First-principles data

DFT-LDA run on A-type La₂O₃, uniaxially strained by -1.5% along [11̄00] finished: calculated band gap Eg = 3.70 eV; vs observed: unstrained La2O3 (P-3m1): band gap 6.0 eV (approximate)
PBE0@PBE run on ordered W₀.₅Mo₀.₅O₃ [Imma], +0.5% biaxial strain parallel to (100) finished: calculated band gap Eg = 2.38 eV
DFT (PBE) run on Ni2GeSi [Pmn21], -1% biaxial strain in the (010) plane finished: calculated band gap Eg = 0.00 eV
GW (G0W0 from PBE) run on Ga2 In2 S1 Se3 [P3m1], +2.4% biaxial strain parallel to (0001) finished: calculated band gap Eg = 0.61 eV
PBE+D3(BJ) run on S2 W1 [P6₃/mmc], (0001)-plane biaxial strain: +3%, cell clamped out of plane finished: calculated band gap Eg = 0.70 eV; vs observed: unstrained S2 W1 (layer-type, P63/mmc): band gap 1.35 eV
r2SCAN meta-GGA run on Al1 In1 P1 Sb1 [P4̄m2], keeping the InAlAsSb lattice finished: calculated band gap Eg = 0.42 eV
vdW-DF-C09 run on Al2 C2 Hf3 Ti1 [P3m1], (101̄0)-plane biaxial strain: +1.5%, cell clamped out of plane finished: calculated band gap Eg = 0.00 eV
DFT (PBE) run on Br1 Li1 O4, two-dimensional (2D) nanosheet finished: calculated band gap Eg = 3.12 eV
GW (G0W0 from PBEsol) run on TiSiC2 [P63mc] finished: calculated band gap Eg = 1.62 eV
DFT (PBE) run on Ge1 Mg4 O8 Si1 [P3m1], (0001)-plane biaxial strain: +3%, cell clamped out of plane finished: calculated band gap Eg = 3.55 eV
DFT (PBEsol) run on Ge2 Nb1 Sn1 [P4̄m2] finished: calculated band gap Eg = 0.00 eV
r2SCAN meta-GGA run on B6 Ga1 P7 [R3m] finished: calculated band gap Eg = 0.00 eV
DFT-LDA run on Ir2NiCuAl4 [Cmmm], +2.4% uniaxial strain along [010], other dimensions held finished: calculated band gap Eg = 0.00 eV
HSE06@PBE run on Cd1 Li2 S4 Si1 [I4̄], uniaxially strained by -1% along [001] finished: calculated band gap Eg = 4.17 eV; vs observed: unstrained Cd1 Li2 S4 Si1 (orthorhombic, Pmn21): band gap 3.76 eV
BLYP+D3 run on B1 MgS, -1.5% biaxial strain parallel to (001) finished: calculated band gap Eg = 2.64 eV
GLLB-SC run on Ge1 N4 Si2 [Pm], (010)-plane biaxial strain: -2.25%, cell clamped out of plane finished: calculated band gap Eg = 5.92 eV